First-principles data

Formula & Symmetry & System & Theory & Result \\
\hline
K$_{2}$P$_{2}$S$_{6}$ & Immm & - & diffusion Monte Carlo on cohesion (with LDA's fixed nodes, against r2SCAN+rVV10) & DMC correction to the cohesive energy -0.16 eV/atom \\
Sb8Se3S9 & P-1 & - & r2SCAN+rVV10 & mass density 4.91 g/cm3; formation energy ΔE$_{cp}$ relative to the most competing phases 4 meV/atom; atomisation energy per atom 3.22 eV/atom \\
BeAlH$_{5}$ & P2$_{1}$ & - & DFT (r2SCAN) & magnetic moment 0.0 μB/atom \\
ErPtSi & Pnma & (101) surface & DFT (r2SCAN) & surface energy per unit area 1.4 J m-2 \\
Fe6CoSi & P4/mmm & - & r2SCAN with spin-orbit coupling in second variation & orbital moment m$_{L}$ of the most magnetic atom calculated with r²SCAN 0.051 μ_B \\
CePd2Al2(101) slab & P4/nmm, #129 & - & DFT (r2SCAN) & E$_{vac}$ − E$_{F}$ 3.2 eV \\
Pt$_{2}$V$_{8}$O$_{15}$ & C2/c & - & DFT (r2SCAN) & bulk modulus B 196 GPa \\
MnFe$_{2}$B$_{4}$ & Immm & (114) surface & r2SCAN+rVV10 & E$_{vac}$ − E$_{F}$ 4.7 eV \\
MnCo$_{3}$Ge$_{2}$ & P$\bar{3}$m1 & - & DFT (r2SCAN) & mass density 8.90 g/cm3; formation energy ΔE$_{cp}$ relative to the most competing phases 52 meV/atom; atomisation energy per atom 4.34 eV/atom; N(E$_{F}$) 0.32 per eV per atom \\
Ti$_{3}$InO & Cmcm & (130) surface & DFT (r2SCAN) & E$_{vac}$ − E$_{F}$ 3.9 eV \\
Co2ZrAl & Fm-3m & (221) surface & DFT (r2SCAN) & surface energy per unit area 2.5 J m-2 \\
Li$_{4}$CdO$_{3}$ & Imm2 & - & DFT (r2SCAN) & mass density 3.72 g/cm3; formation energy ΔE$_{cp}$ relative to the most competing phases 88 meV/atom; atomisation energy per atom 3.70 eV/atom \\